Simulation summary

crystal & symmetry & system & functional & remark & result & measured \\
\hline
tetragonal ordered In$_{0.5}$Ga$_{0.5}$Se$_{0.5}$Te$_{0.5}$ & P4mm & - & DFT (r2SCAN) & - & average band velocity magnitude at E$_{F}$ 8.622 10⁵ m/s & - \\
cubic HgMnSi & F-43m & - & SevenNet-l3i5 (machine-learned potential) & not the ground state & formation enthalpy 0.43 eV atom⁻¹ & - \\
TaTiAl2 & I4/mmm & - & WC & - & computed band gap 0.00 eV & - \\
Ca2AlTaO6 & P4/mmm & - & DFT (PBE) & - & formation enthalpy -3.00 eV atom⁻¹ & - \\
rhombohedral ordered Ba$_{0.5}$Sr$_{0.5}$TiO$_{3}$ & R3m & - & DFT (PBEsol) & doubtful & hole conductivity effective mass (directional harmonic mean) 1.310 m0 & - \\
chalcopyrite CdSiP$_{2}$ & - & - & PET-OMAD-S+D3(BJ) (machine-learned potential) & - & mean atomic volume 20.3 A^3/atom & - \\
L10 AuPd & - & - & MACE-MPA-0 (machine-learned potential) & - & elastic tensor component C$_{44}$ 71.13 GPa; VRH Poisson's ratio 0.377; longitudinal wave speed c$_{L}$ in a polycrystal 3.552 km/s; transverse elastic wave velocity in the polycrystal 1.581 km/s; Debye temperature Θ$_{D}$ from the average sound velocity 207.5 K & - \\
YSc2InN4 & I4/mmm & -0.8% uniaxial strain along [110] & DFT (PBE) & - & lattice parameter along the a axis 4.670 angstrom; c-axis length 9.322 angstrom; crystal density 5.712 g/cm³; average nearest-neighbor distance ⟨d$_{NN}$⟩ 2.330 angstrom; shortest bond length from Y to its first coordination sphere 2.328 angstrom; d$_{max}$ from Y to its first coordination shell 2.335 angstrom & - \\
orthorhombic Hf$_{2}$ZrCN$_{2}$ & Imm2 & (001) in-plane biaxial strain of +1% & DFT (LDA) & - & mean atomic volume 11.8 A^3/atom & - \\
hexagonal ThHg$_{2}$ & P6$_{3}$/mmc & (10-10) in-plane biaxial strain of -1.2% & DFT (r2SCAN) & - & computed band gap 0.00 eV & - \\
rutile-type FeF$_{2}$ & - & [110]–[001] shear strain: +1.12% & hybrid DFT (HSE06) & doubtful: the step to a band edge, which was taken from another method's bands, may not hold here & computed band gap 3.57 eV & - \\
orthorhombic GeSe$_{2}$ & Fdd2 & - & hybrid DFT (HSE06) & - & computed minimum vertical band gap 2.585 eV & GeSe2 (P21/c): band gap = 2.5 eV (crystalline) \\
trigonal SnPtSe$_{4}$ & P-3m1 & - & rVV10 & - & mean atomic volume 24.2 A^3/atom & - \\
orthorhombic NiAg & Cmmm & - & DFT (PBE) & doubtful & density of states N(E) averaged over approximately E$_{F}$ ± 0.2 eV 0.990 states/eV per atom; spin polarization near the Fermi level -45.67 % & - \\
monoclinic Al$_{4}$NPAs$_{2}$ & Cm & (001) in-plane biaxial strain of -3% & DFT (PBEsol) & doubtful: the gap is so narrow that the bands may be crossed or inverted & computed band gap 0.08 eV & - \\
Ti2Mo2CN3 & P3m1 & - & PET-OMat-S (machine-learned potential) & - & formation enthalpy -0.80 eV atom⁻¹ & - \\